formula & system & theory & remark & harmonic wavenumber (intensity-weighted mean) [cm-1] \\
\hline
α-cristobalite SiO2(101) surface with 4.9 single silanol groups per nm² & band of the bend of OH bonded to Hf and O (mixed with the torsion of OH bonded to Si; bend of OH bonded to Hf and Si; the lower in wavenumber of 2 such; 2 modes per cell) at the reacting site after the step O-HfCl3* + H2O2 → O-HfCl2(OOH)* + HCl (earlier: HfCl4 binds at O-H and loses Cl as HCl), 1.6 nm² cell & HSE06-D3(BJ) & such values missed their lab check in r2SCAN+rVV10; the product may have lower forms; less sure, as it couples to atoms that were held & 621 \\